Calculated properties

Task: estimate the GFN1-xTB (tight binding) result for GeSi11 (space group C2).
Answer: orientationally averaged effective hole mass (harmonic average) 0.289 m_e

Task: estimate the GGA-PBEsol result for PbCd2SeTe2 (space group Imm2).
Answer: orientationally averaged effective hole mass (harmonic average) 0.634 m_e

Q: What does GLLB-SC give for SnGeTi2O8 (space group P3) (remark: doubtful)?
A: The orientationally averaged effective hole mass (harmonic average) is 4.351 m_e.

Q: What does r2SCAN+D3(BJ) give for CaMgCd2Cl8 (space group P2/m) (strained +3.38% in shear between [010] and [100]) (remark: doubtful)?
A: The orientationally averaged effective hole mass (harmonic average) is 1.607 m_e.

Q: What does GGA-PBEsol give for CdSc2O4 (space group Fd-3m) (remark: doubtful)?
A: The orientationally averaged effective hole mass (harmonic average) is 0.860 m_e.

Task: estimate the GGA-PBE result for ZrTiPd2Sn2 (space group P-4m2).
Answer: orientationally averaged effective hole mass (harmonic average) 0.771 m_e, polycrystalline shear modulus in the Voigt-Reuss-Hill approximation 51.34 GPa, VRH Young's modulus 134.5 GPa, C11 192.8 GPa and C12 71.38 GPa

Q: What does GGA-PBEsol give for BaAg2GeS4 (space group I-42m)?
A: The orientationally averaged effective hole mass (harmonic average) is 0.495 m_e.

Q: What does LDA give for GeSi2N4 (space group Pm) (at 3 GPa)?
A: The orientationally averaged effective hole mass (harmonic average) is 1.085 m_e.